Computed values

Task: estimate the r2SCAN+rVV10 with HSE06 band edges result for Re on the In site in zincblende indium antimonide (remark: an unsure finite-size correction; spin-orbit coupling matters here, and is left out; less sure for a partly filled d or f shell; this method missed its lab check).
Answer: (+/0) donor level above the valence band 0.13 eV and (+/0) donor level below the conduction band 0.23 eV

Task: estimate the HSE06 hybrid DFT result for Ta on the Mg site in MgSe2Zn (P-4m2) (an ordered alloy) (remark: spin-orbit coupling matters here, and is left out; less sure for a partly filled d or f shell; the host's gap may be too narrow).
Answer: (3+/2+) triple donor level above the valence band 0.55 eV, (3+/2+) triple donor level below the conduction band 2.39 eV, (2+/+) double donor level above the valence band 1.27 eV, (2+/+) double donor level below the conduction band 1.67 eV, (+/0) donor level above the valence band 2.79 eV and (+/0) donor level below the conduction band 0.15 eV

Q: What does r2SCAN with HSE06 band edges give for Pt on the La site in cubic lanthanum oxide (Ia-3) (on the 24d site with 6 O neighbours at a mean 2.45 Å) (remark: spin-orbit coupling matters here, and is left out; less sure for a partly filled d or f shell; r2SCAN misplaces the host's 4f levels; a charge may not be stable; the carriers may be the host's own; the host's gap may be too narrow)?
A: The (4+/3+) transition level above the valence band is 0.25 eV and the (4+/3+) transition level below the conduction band is 4.68 eV.

Task: estimate the DD-RSH-CAM result for Ca on the Y site in bixbyite yttrium oxide (on the 8a site with 6 O neighbours at a mean 2.28 Å) (remark: the host's gap may be too wide; this method missed its lab check).
Answer: (+/-) transition level above the valence band 1.91 eV and (+/-) transition level below the conduction band 5.17 eV

Q: What does G₀W₀@r2SCAN + r2SCAN relaxation energies give for W on Be's site in wurtzite BeO (P63mc) (remark: spin-orbit coupling matters here, and is left out; less sure for a partly filled d or f shell; an unsure finite-size correction; the host's gap may be too narrow; not converged with the cell's size; not checked against measurements)?
A: The (4+/3+) transition level above the valence band is 1.81 eV, the (2-/3-) triple acceptor level above the valence band is 9.32 eV and the (3-/4-) transition level above the valence band is 9.75 eV.

Q: What does DD-r2SCAN give for Ge on Si's site next to interstitial H in 4H-SiC (P63mc) (on the quasi-cubic site of Si, net spin 0 μB at charge +1 and 1 μB at charge 0, in a metastable form at charge +1) (remark: one charge is never the lowest (negative U))?
A: The (+/0) donor level above the valence band is 2.46 eV and the (+/0) donor level below the conduction band is 1.04 eV.

Q: What does HISS give for Au on Si's site next to B on Si's site in diamond cubic Si (Fd-3m) (net spin 1 μB at charge +1 and 2 μB at charge 0) (remark: the spin is unsure; this method missed its lab check)?
A: The (+/0) donor level above the valence band is 0.32 eV and the (+/0) donor level below the conduction band is 1.10 eV.

Q: What does HSE06 hybrid DFT give for a vacancy on the Si sublattice in zircon-type ZrSiO4 (net spin 0 μB at charge -2 and 1 μB at charge -3, in a metastable form at charge -2) (remark: one charge is never the lowest (negative U))?
A: The (2-/3-) triple acceptor level above the valence band is 2.16 eV and the (2-/3-) triple acceptor level below the conduction band is 4.30 eV.

Q: What does r2SCAN with HSE06 band edges give for an Au interstitial defect in zeta-niobium pentoxide (remark: a lower state may be missing; spin-orbit coupling matters here, and is left out; less sure for a partly filled d or f shell; an unsure finite-size correction; the host's gap is unsure)?
A: The (5+/3+) transition level above the valence band is 1.49 eV and the (5+/3+) transition level below the conduction band is 2.57 eV.

Task: estimate the DD-PBE0 on r2SCAN geometries result for Ni_i in amorphous Y2Si2O7 (mean over cells' lowest sites) (remark: not checked against measurements; a learned potential made the glass).
Answer: (3+/2+) triple donor level above the valence band 1.15 eV, (2+/+) double donor level above the valence band 4.29 eV and (+/-) transition level above the valence band 5.03 eV

Task: estimate the G₀W₀@r2SCAN + r2SCAN relaxation energies result for an Ar interstitial defect in Al7BN8 (Cm) (an ordered alloy) (remark: the carriers may be the host's own; a lower state may be missing; the guest may have taken a host atom's site; an unsure finite-size correction; the host's gap may be too narrow; not converged with the cell's size; not checked against measurements).
Answer: (3+/2+) triple donor level above the valence band 1.14 eV

Task: estimate the HSE06 hybrid DFT result for Ni on the Zr site in monoclinic zirconia (net spin 2 μB at charge +2 and 1 μB at charge +1, in a metastable form at charge +1) (remark: the same atoms are lower as another defect; the host itself traps this carrier about as well).
Answer: (2+/+) double donor level above the valence band 0.49 eV and (2+/+) double donor level below the conduction band 4.80 eV

Task: estimate the HSE06 hybrid DFT result for a single Cl adatom on a free-standing WSe2 (2H) monolayer at 2% biaxial compression (remark: such values missed their lab check).
Answer: (+/0) donor level above the valence band -0.23 eV, (+/0) donor level below the conduction band 2.38 eV, ε(+1/0) vs. vacuum -5.63 eV, (0/-) acceptor level above the valence band 0.74 eV, (0/-) acceptor level below the conduction band 1.41 eV and ε(0/-1) vs. vacuum -4.67 eV

Task: estimate the r2SCAN+rVV10 with HSE06 band edges result for an Au interstitial defect in alpha-arsenic triselenide (remark: a lower state may be missing; spin-orbit coupling matters here, and is left out; less sure for a partly filled d or f shell).
Answer: (+/-) transition level above the valence band 1.45 eV and (+/-) transition level below the conduction band 0.55 eV

Task: estimate the HISS result for W on Hf's site next to interstitial H in HfZrO4 (Pc) (net spin 2 μB at charge +1 and 1 μB at charge 0, in a metastable form at charge +1) (remark: this method missed its lab check).
Answer: (+/0) donor level above the valence band 4.48 eV and (+/0) donor level below the conduction band 2.01 eV

Q: What does HSE06 hybrid DFT give for the Si–vacancy complex (Si_In–V_In) in CuAu-type As2GaIn (an ordered alloy, in its lowest form at each charge) (remark: the spin is unsure; not checked against measurements)?
A: The (0/-) acceptor level above the valence band is 0.19 eV, the pressure dependence of the (0/-1) level above EV, d(ET − EV)/dP is -39 meV/GPa and the rate of change with pressure of EC − ET for the (0/-1) level is 143 meV/GPa.

Task: estimate the DD-RSH-CAM result for Au on the Ge site in Ge4SSe3 (P-1) (an ordered alloy, on the 2i site with 1 S + 2 Se neighbours at a mean 2.53 Å) (remark: spin-orbit coupling matters here, and is left out; may be too deep; less sure for a partly filled d or f shell; a charge may not be stable; this method missed its lab check).
Answer: (-/3-) transition level above the valence band 1.24 eV and (-/3-) transition level below the conduction band 0.18 eV

Task: estimate the HSE06 hybrid DFT result for C on the Al site in alpha-alumina (net spin 0 μB at charge -1 and 1 μB at charge -2, in a metastable form at charge -1) (remark: it has rearranged away from the named sites; one charge is never the lowest (negative U)).
Answer: (-/2-) double acceptor level above the valence band 5.64 eV and (-/2-) double acceptor level below the conduction band 2.47 eV

Task: estimate the r2SCAN with HSE06 band edges result for vanadium (V, which isn't a vacancy) on Al's site in zinc-blende AlP (F-43m) (remark: less sure for a partly filled d or f shell; this method missed its lab check).
Answer: (+/0) donor level above the valence band 0.43 eV and (+/0) donor level below the conduction band 1.85 eV

Q: What does DD-r2SCAN give for C on Ge's site next to N on Ge's site in diamond-cubic Ge (Fd-3m) (net spin 1 μB at charge -2 and 0 μB at charge -3) (remark: it has rearranged away from the named sites; one charge is never the lowest (negative U); depends on the cell's size)?
A: The (2-/3-) triple acceptor level above the valence band is 0.60 eV and the (2-/3-) triple acceptor level below the conduction band is 0.11 eV.

Task: estimate the G₀W₀@r2SCAN + r2SCAN+rVV10 relaxation energies result for a Mo interstitial defect in BiSbTe3 (P2/m) (an ordered alloy) (remark: an unsure finite-size correction; a lower state may be missing; spin-orbit coupling matters here, and is left out; less sure for a partly filled d or f shell; not converged with the cell's size; not checked against measurements).
Answer: (+/0) donor level above the valence band 0.41 eV

Q: What does DD-r2SCAN give for Ni on the Al site in rhombohedral perovskite lanthanum aluminate (net spin 0 μB at charge +1 and 1 μB at charge 0)?
A: The (+/0) donor level above the valence band is 1.48 eV and the (+/0) donor level below the conduction band is 4.77 eV.

Q: What does DD-r2SCAN give for Re on the Cd site in cubic cadmium telluride (net spin 0 μB at charge +1 and 1 μB at charge 0, in a metastable form at charge 0) (remark: a lower electronic state was found)?
A: The (+/0) donor level above the valence band is 1.37 eV and the (+/0) donor level below the conduction band is 0.43 eV.

Task: estimate the DD-PBE0 on r2SCAN geometries result for Zn_i in amorphous Zr2Al2O7 (mean over cells' lowest sites) (remark: not checked against measurements; a learned potential made the glass; charge or spin leaves the guest in some cells).
Answer: (2+/0) transition level above the valence band 4.52 eV